First-principles data

When rhombohedral AtBa2KO6 (R-3, #148) is calculated with PET-MAD-S 1.6 (machine-learned potential), the elastic constant C11 is 96.40 GPa, the elastic constant C12 is 59.19 GPa, the elastic constant C13 is 47.68 GPa, the elastic constant C33 is 103.8 GPa and the elastic constant C44 is 20.09 GPa.

When AgCuSn2 (P4/mmm) is calculated with PBEsol, the elastic constant C11 is 93.92 GPa, the elastic constant C12 is 74.45 GPa, the elastic constant C13 is 69.68 GPa, the elastic constant C33 is 109.9 GPa and the elastic constant C44 is -2.27 GPa.